Computed values

* cubic TiTaWMo in #216, neutral antisite titanium on the tungsten sublattice (TiW), calculated in a cell of 32 atoms: DFT-r2SCAN avg. 1NN radial relaxation around the defect (+ outward, − inward) 0.029 Å, max. displacement of host atoms 0.042 Å
* monoclinic LaBiO3 in #14, neutral vacancy on the bismuth sublattice (VBi), calculated in a cell of 40 atoms: DFT-PBEsol avg. 1NN radial relaxation around the defect (+ outward, − inward) 0.400 Å, max. displacement of host atoms 1.753 Å
* tetragonal La2YGaN in #123, neutral vacancy on the nitrogen sublattice (VN), calculated in a cell of 30 atoms: DFT-r2SCAN avg. 1NN radial relaxation around the defect (+ outward, − inward) 0.048 Å, max. displacement of host atoms 0.104 Å
* tetragonal V4AgTe8 in #119, neutral antisite silver on the tellurium sublattice (Ag_Te) (4-fold site), calculated in a cell of 26 atoms: DFT-r2SCAN avg. 1NN radial relaxation around the defect (+ outward, − inward) 0.035 Å, max. displacement of host atoms 0.181 Å
* MnPd9Ni2 in P4/mmm, neutral Mn-on-Ni antisite, 48-atom cell: DFT-r2SCAN avg. 1NN radial relaxation around the defect (+ outward, − inward) 0.022 Å, max. displacement of host atoms 0.068 Å
* trigonal In3Al3PSb5 in #156, neutral vacancy on the indium sublattice (VIn) (next to 4 Sb), calculated in a cell of 36 atoms: DFT-r2SCAN avg. 1NN radial relaxation around the defect (+ outward, − inward) -0.439 Å, max. displacement of host atoms 0.513 Å
* tetragonal BaLa4FeCu4O13 in #83, neutral antisite copper on the lanthanum sublattice (CuLa), calculated in a cell of 46 atoms: DFT-r2SCAN (remark: doubtful) avg. 1NN radial relaxation around the defect (+ outward, − inward) -0.034 Å, max. displacement of host atoms 0.464 Å
* Ba4Ag2Ga in R-3m, neutral Ag vacancy, 28-atom cell: DFT-r2SCAN avg. 1NN radial relaxation around the defect (+ outward, − inward) 0.046 Å, max. displacement of host atoms 0.094 Å
* monoclinic Ca3Mg2Al in #10, neutral antisite magnesium on the aluminum sublattice (MgAl), calculated in a cell of 48 atoms: DFT-r2SCAN avg. 1NN radial relaxation around the defect (+ outward, − inward) 0.087 Å, max. displacement of host atoms 0.116 Å
* Ta7NbN4 in P3m1, neutral Ta vacancy (site 2 of 7), 48-atom cell: DFT-r2SCAN avg. 1NN radial relaxation around the defect (+ outward, − inward) 0.034 Å, max. displacement of host atoms 0.079 Å
* tetragonal La8Ge5Sb in #82, neutral antisite antimony on the germanium sublattice (SbGe) (site 2 of 2), calculated in a cell of 28 atoms: DFT-r2SCAN avg. 1NN radial relaxation around the defect (+ outward, − inward) 0.075 Å, max. displacement of host atoms 0.127 Å
* orthorhombic SnGe2Si4 in #44, neutral vacancy on the tin sublattice (VSn) (next to 2 Ge and 2 Si), calculated in a cell of 28 atoms: DFT-r2SCAN avg. 1NN radial relaxation around the defect (+ outward, − inward) -0.182 Å, max. displacement of host atoms 0.406 Å
* tetragonal NiAuSn4 in #123, neutral antisite tin on the gold sublattice (SnAu), calculated in a cell of 24 atoms: DFT-r2SCAN avg. 1NN radial relaxation around the defect (+ outward, − inward) 0.113 Å, max. displacement of host atoms 0.116 Å
* monoclinic ordered Ga0.625Al0.375Sb in #8, neutral antisite antimony on the gallium sublattice (SbGa) (site 3 of 5), calculated in a cell of 48 atoms: DFT-r2SCAN avg. 1NN radial relaxation around the defect (+ outward, − inward) 0.276 Å, max. displacement of host atoms 0.334 Å
* tetragonal YMnVSi2 in #119, neutral vacancy on the vanadium sublattice (v_V), calculated in a cell of 25 atoms: DFT-r2SCAN (remark: doubtful) avg. 1NN radial relaxation around the defect (+ outward, − inward) -0.004 Å, max. displacement of host atoms 0.111 Å
* monoclinic ordered Sn0.125Ge0.75Si0.125 in #8, neutral vacancy on the germanium sublattice (VGe) (site 4 of 12), calculated in a cell of 32 atoms: DFT-r2SCAN avg. 1NN radial relaxation around the defect (+ outward, − inward) -0.492 Å, max. displacement of host atoms 1.574 Å